Calculated properties

| compound | case | method | remark | result |
|---|---|---|---|---|
| α-cristobalite SiO2(101) with 4.9 single silanols per nm² | etch step (*CH2)SiF2(CH3) + H2O(g) → *CH3 + SiF2(CH3)(OH)(g) (H2O breaking the last Si-C back bond), 1.63 nm² cell | r2SCAN+rVV10 | - | zero-point correction to the activation barrier (from the adsorbed state) -0.11 eV; zero-point correction to the transition-state energy (relative to the separated reactants) 0.00 eV; zero-point correction to the adsorption energy before reaction 0.11 eV; zero-point correction to the reaction energy (from the separated reactants to the separated products) 0.05 eV |
| Si(111) with one H on each top Si atom | etch step (*Si)SiF3 + HF(g) → *SiH + SiF4(g) (HF breaking the last Si-Si back bond; once the site has reacted with 2 HF), 1.15 nm² cell | r2SCAN+rVV10 | - | zero-point correction to the activation barrier (from the adsorbed state) -0.12 eV; zero-point correction to the transition-state energy (relative to the separated reactants) -0.06 eV; zero-point correction to the adsorption energy before reaction 0.06 eV; zero-point correction to the reaction energy (from the separated reactants to the separated products) 0.02 eV |
| Si0.5Ge0.5(100)-(2×1), with one Cl on each dimer atom | etch step (*Ge)(*Si)(*SiCl)GeCl + HCl(g) → (*Ge)(*SiCl)GeCl2 + *SiH (HCl breaking the Ge-Si back bond), at the Ge that starts bonded to Cl at 2.16, Si at 2.41, Si at 2.47 and Ge at 2.44 Å, whose 2.41 Å bond breaks, 1.22 nm² cell | r2SCAN+rVV10 | one random arrangement of the alloy; other bonds change too | zero-point correction to the activation barrier (from the adsorbed state) -0.02 eV; zero-point correction to the transition-state energy (relative to the separated reactants) 0.00 eV |
| bare NiO(100) surface | etch step CH3Cl(g) → CH3 (on 1 Ni) + Cl (on 1 Ni) (CH3Cl breaking its C-Cl bond), 1.38 nm² cell | r2SCAN+rVV10 | a structure isn't fully relaxed; its electronic state is in doubt; no Hubbard U | zero-point correction to the activation barrier (from the adsorbed state) -0.17 eV; zero-point correction to the transition-state energy (relative to the separated reactants) -0.13 eV |
| amorphous InGaZnO4 with 6.9 OH/nm² | reaction O-H* + O-Ti(OiPr)3* → (O)2Ti(OiPr)2* + iPrOH (later ligand exchange; following O-H* + Ti(OiPr)4 → O-Ti(OiPr)3* + iPrOH; the grafted Ti is bonded to one O and one OH of the surface), 1.16 nm² cell | r2SCAN+rVV10 | one patch of a glass that a learned potential made | zero-point correction to the activation barrier -0.04 eV; zero-point correction to the reaction energy (to the separated products) -0.02 eV |
| otherwise H-covered 4H-SiC(000-1) | reaction C2H4(g) → C2H4* (addition to dangling bonds; one C atom bonds to each site) at two neighbouring top atoms (bare C and bare C), 0.98 nm² cell | r2SCAN+rVV10 | a structure isn't fully relaxed; its electronic state is in doubt | zero-point correction to the activation barrier (from the adsorbed state) 0.02 eV; zero-point correction to the adsorption energy before reaction 0.02 eV |
| H-terminated Ge(110) (one H per surface Ge atom) | etch step (*Ge)(*GeH)2GeH + H2O(g) + H2O(g) → (*Ge)(*GeH)GeH(OH) + *GeH2 + H2O(g) (H2O breaking the Ge-Ge chain bond, with a second H2O as the proton's relay), 1.36 nm² cell | r2SCAN+rVV10 | - | zero-point correction to the activation barrier (from the adsorbed state) -0.06 eV; zero-point correction to the transition-state energy (relative to the separated reactants) 0.05 eV; zero-point correction to the co-adsorption energy of both molecules before reaction 0.11 eV; zero-point correction to the reaction energy (from the separated reactants to the separated products) 0.00 eV |
| β-Si3N4(0001) terminated with 6.0 NH2/nm² and 6.0 NH/nm² | etch step (*N)2(*NH)Si(NH2) + H2O(g) → (*N)2(*NH)Si(OH) + NH3(g) (H2O replacing NH2), 1.50 nm² cell | r2SCAN+rVV10 | - | zero-point correction to the activation barrier (from the adsorbed state) 0.02 eV; zero-point correction to the transition-state energy (relative to the separated reactants) 0.11 eV; zero-point correction to the adsorption energy before reaction 0.09 eV; zero-point correction to the reaction energy (from the separated reactants to the separated products) 0.03 eV |